Q: What does HSE06 give for InAlSb2 (I-42d) (+3% biaxial strain in the (001) plane)?
A: The calculated minimum vertical band gap is 0.801 eV.

Task: estimate the r2SCAN+rVV10 result for InSbNAs (P3m1, no. 156) (at the lattice parameters of InGaNAs) (remark: doubtful).
Answer: average band velocity magnitude at E<sub>F</sub> 5.097 10⁵ m/s